Relaxed structures from a DFT study of the recoil ejection of O from the surface of initially bare Ru(0001), then modified (added O: 11.9 per nm²)

They can include metastable forms, forms that only their symmetry keeps from distorting, and reference structures, such as a clean host or a free molecule. Many lattices were held, and may come from another functional. Learned potentials proposed many of the starting structures, and made any amorphous part.

A slab (9 O and 60 Ru atoms), relaxed in r2SCAN with the first 24 atoms held:
69
Lattice="9.3427 0 0 -4.6713 8.091 0 0 0 23.7" pbc="T T F"
Ru 3.114 0 2
Ru 7.786 0 2
Ru 0.779 1.349 2
Ru 5.45 1.349 2
Ru -1.557 2.697 2
Ru 3.114 2.697 2
Ru 0.779 4.045 2
Ru 5.45 4.045 2
Ru -1.557 5.394 2
Ru 3.114 5.394 2
Ru -3.893 6.742 2
Ru 0.779 6.742 2
Ru 1.557 0 4.126
Ru 6.229 0 4.126
Ru -0.779 1.349 4.126
Ru 3.893 1.349 4.126
Ru 1.557 2.697 4.126
Ru 6.229 2.697 4.126
Ru -0.779 4.045 4.126
Ru 3.893 4.045 4.126
Ru -3.114 5.394 4.126
Ru 1.557 5.394 4.126
Ru -0.779 6.742 4.126
Ru 3.893 6.742 4.126
Ru 0.778 1.341 6.229
Ru 5.453 1.353 6.227
Ru 7.779 2.693 6.229
Ru 5.45 4.038 6.229
Ru 0.781 4.05 6.227
Ru 3.108 5.39 6.229
Ru -3.89 6.747 6.227
Ru 0.778 6.735 6.229
Ru -1.564 8.087 6.229
Ru 3.113 2.695 6.28
Ru -1.559 5.391 6.28
Ru 3.113 8.089 6.28
Ru 1.56 0.007 8.435
Ru 3.889 1.349 8.387
Ru -0.776 1.354 8.388
Ru 1.558 2.695 8.387
Ru 6.231 2.703 8.435
Ru -0.782 4.046 8.388
Ru 3.896 4.051 8.388
Ru -3.113 5.392 8.387
Ru 1.56 5.4 8.436
Ru -0.776 6.748 8.389
Ru 3.889 6.743 8.387
Ru 1.559 8.088 8.387
Ru 5.462 1.37 10.541
Ru 0.79 4.067 10.542
Ru -3.881 6.764 10.541
Ru 3.079 -0.001 10.555
Ru 0.795 1.318 10.556
Ru 3.111 2.693 10.578
Ru 7.75 2.697 10.555
Ru 5.467 4.015 10.555
Ru -1.56 5.39 10.578
Ru 3.079 5.394 10.555
Ru 0.795 6.712 10.555
Ru 3.111 8.087 10.578
O 6.213 0.005 11.777
O 3.903 1.339 11.777
O -0.775 1.356 11.777
O 1.542 2.702 11.777
O -0.768 4.036 11.777
O 3.897 4.053 11.777
O 6.214 5.399 11.777
O -0.775 6.75 11.777
O 3.903 6.732 11.777
